Calculated properties

We ran HSE06+D3(BJ) on TlZnF6 [P-1] and found that its mean density of states in a window of roughly ±0.2 eV centred on E_F is 0.335 states/eV per atom.